First-principles data

compound	case	functional	remark	quadrupole coupling C_Q of ⁷¹Ga [MHz]	field-gradient asymmetry η
amorphous InGaZnO4	Ga atom (bonded to 4 O; 2.39 Å from the defect) at interstitial H (charge -1; as a hydroxyl; nearest metals Ga at 2.3 Å, Ga at 2.4 Å, Ga at 2.7 Å, Zn at 2.7 Å and Zn at 2.7 Å)	DFT-r2SCAN	such values missed their lab check; a learned potential made the glass; the structure isn't a minimum in HSE06; it may ionize in a larger cell; metals trap two of the electrons, and in HSE06 such forms are almost never as stable as charge +1; includes a lasting rearrangement of the glass	-14.5	0.56